DFT (r2SCAN) run on Sc6IrO12 in R-3 finished: magnetization M = 0.00 μ_B/atom
r2SCAN+rVV10 run on C4H8AgNO3S2 in P21/c finished: elastic constant C11 = 20.9 GPa, elastic constant C12 = 9.6 GPa, elastic constant C13 = 11.0 GPa, elastic constant C22 = 23.6 GPa, elastic constant C23 = 11.3 GPa, elastic constant C33 = 32.9 GPa